DFT results

According to EV93, ZnGa2SnAs4 in I-42m has a hole effective mass (harmonic mean over directions) of 0.109 mₑ.
According to MS1, FrTl2TaO4 in I-42m has a hole effective mass (harmonic mean over directions) of 0.837 mₑ.
At the OFR2 level, LiLuSi2O6 in R-3 shows a hole effective mass (harmonic mean over directions) of 1.692 mₑ.
At the r2SCAN+rVV10 level, Pb5SSe4 in C2/m (remark: doubtful) shows a hole effective mass (harmonic mean over directions) of 0.128 mₑ.
At the r2SCAN+D4 level, RbCd2BO3Br2 in R32 shows a hole effective mass (harmonic mean over directions) of 2.181 mₑ.
According to SOGGA11, LiAg2SbS4 in I-4 (remark: doubtful) has a hole effective mass (harmonic mean over directions) of 1.595 mₑ.
According to PBEsol, Mg4Sn3GeSb8 in P1 has a hole effective mass (harmonic mean over directions) of 0.116 mₑ, a Voigt–Reuss–Hill shear modulus of 15.76 GPa, a Young's modulus (Voigt–Reuss–Hill average) of 41.76 GPa, a Poisson's ratio (Voigt–Reuss–Hill average) of 0.325 and a polycrystalline longitudinal sound velocity of 3.616 km s⁻¹.
At the PBEsol level, CaSn2Se3 in Immm shows a hole effective mass (harmonic mean over directions) of 0.123 mₑ, a Voigt–Reuss–Hill shear modulus of 29.59 GPa, a Young's modulus (Voigt–Reuss–Hill average) of 75.14 GPa, a Poisson's ratio (Voigt–Reuss–Hill average) of 0.270 and a polycrystalline longitudinal sound velocity of 4.163 km s⁻¹.
According to MS1, InAl5AsSb5 in P3m1 has a hole effective mass (harmonic mean over directions) of 0.184 mₑ.
At the r2SCAN level, Al7As5Sb2 in R3m shows a hole effective mass (harmonic mean over directions) of 0.310 mₑ.
According to mTASK, HfSn2S6 in R-3 has a hole effective mass (harmonic mean over directions) of 0.899 mₑ.
According to PBEsol, AsSAt in P21/m (remark: doubtful) has a hole effective mass (harmonic mean over directions) of 0.192 mₑ.
At the LAK level, AgTlInAlF6 in F-43m (remark: doubtful) shows a hole effective mass (harmonic mean over directions) of 1.854 mₑ.
At the r2SCAN level, KSrBi in F-43m (remark: doubtful) shows a hole effective mass (harmonic mean over directions) of 2.736 mₑ.
At the LDA (VWN) level, Li2CaOTe in P4/mmm shows a hole effective mass (harmonic mean over directions) of 0.581 mₑ.
At the PBEsol level, CuMg2As2O8 in P-1 (remark: doubtful) shows a hole effective mass (harmonic mean over directions) of 3.678 mₑ.
At the r2SCAN+rVV10 level, Sn2HgO2Cl2 in C2/m (remark: doubtful) shows a hole effective mass (harmonic mean over directions) of 1.403 mₑ.
According to MS-PBEl, Cs2SnP2 in Ibam has a hole effective mass (harmonic mean over directions) of 1.271 mₑ.
According to LDA, AlIn3O4F4 in P3m1 has a hole effective mass (harmonic mean over directions) of 3.599 mₑ.
At the HSE06 level, Rb2TaNbS6 in Imm2 shows a hole effective mass (harmonic mean over directions) of 0.920 mₑ.
According to PBEsol, KLiTl2O2 in Cm has a hole effective mass (harmonic mean over directions) of 1.571 mₑ, a Voigt–Reuss–Hill shear modulus of 11.71 GPa, a Young's modulus (Voigt–Reuss–Hill average) of 29.92 GPa, a Poisson's ratio (Voigt–Reuss–Hill average) of 0.277 and a polycrystalline longitudinal sound velocity of 2.435 km s⁻¹.
At the PBEsol level, Cd4BeS4Se in R3m shows a hole effective mass (harmonic mean over directions) of 0.341 mₑ, a Voigt–Reuss–Hill shear modulus of 15.46 GPa, a Young's modulus (Voigt–Reuss–Hill average) of 42.79 GPa, a single-crystal elastic constant C11 of 76.48 GPa and a single-crystal elastic constant C12 of 51.24 GPa.
At the HSE06 level, CdHg2In3Sb3Se3 in Cm (remark: doubtful: the gap is so narrow that the bands may be inverted) shows a hole effective mass (harmonic mean over directions) of 0.077 mₑ.
According to PBEsol, KTlZn2F6 in Fm-3m (remark: doubtful) has a hole effective mass (harmonic mean over directions) of 1.389 mₑ.